Simulation summary

Task: estimate the r2SCAN+U result for Ce(OH)2Cl (P2_1/m).
Answer: field gradient Vzz (Cl) 2.18 ×10²¹ V/m², field gradient's asymmetry (Cl) 0.90, quadrupole coupling size (Cl) 4.30 MHz and highest NQR line (Cl) 2.42 MHz

Task: estimate the r2SCAN+rVV10 result for C18H24N6NiS4 (C2).
Answer: field gradient Vzz (Ni) -16.0 ×10²¹ V/m², field gradient's asymmetry (Ni) 0.47, quadrupole coupling size (Ni) 62.6 MHz and highest NQR line (Ni) 32.5 MHz

Task: estimate the r2SCAN+rVV10 result for N2H7I (Pbcn).
Answer: field gradient Vzz (N) -4.79 ×10²¹ V/m², field gradient's asymmetry (N) 0.03, quadrupole coupling size (N) 2.37 MHz, highest NQR line (N) 1.79 MHz, field gradient Vzz (I) -4.58 ×10²¹ V/m² and field gradient's asymmetry (I) 0.05

Task: estimate the DFT-r2SCAN result for GdY2Mg3ZnGa2 (Amm2).
Answer: field gradient Vzz (Gd) 11.2 ×10²¹ V/m², field gradient's asymmetry (Gd) 0.97, quadrupole coupling size (Gd) 343 MHz, highest NQR line (Gd) 197 MHz, field gradient Vzz (Y) -5.64 ×10²¹ V/m² and field gradient's asymmetry (Y) 0.94

Task: estimate the DFT-r2SCAN result for Ni4SiB (Pnma).
Answer: field gradient Vzz (Si) 4.11 ×10²¹ V/m², field gradient's asymmetry (Si) 0.71, field gradient Vzz (B) 0.20 ×10²¹ V/m², field gradient's asymmetry (B) 0.85, quadrupole coupling size (B) 0.197 MHz and highest NQR line (B) 0.110 MHz

Q: What does r2SCAN+rVV10 give for Fr2Pa2S5 (Cmce)?
A: The field gradient Vzz (Fr) is -25.0 ×10²¹ V/m² and the field gradient's asymmetry (Fr) is 0.38.

Task: estimate the DFT-r2SCAN result for La2Rh3AlSi4 (P-4m2).
Answer: field gradient Vzz (La) 5.80 ×10²¹ V/m², field gradient's asymmetry (La) 0.54, quadrupole coupling size (La) 28.9 MHz, highest NQR line (La) 6.00 MHz, field gradient Vzz (Al) -1.34 ×10²¹ V/m² and field gradient's asymmetry (Al) 0.00

Q: What does DFT-r2SCAN give for GdPd (Cmcm)?
A: The field gradient Vzz (Gd) is -2.40 ×10²¹ V/m², the field gradient's asymmetry (Gd) is 0.45, the quadrupole coupling size (Gd) is 73.7 MHz, the highest NQR line (Gd) is 38.1 MHz, the field gradient Vzz (Pd) is -4.77 ×10²¹ V/m² and the field gradient's asymmetry (Pd) is 0.77.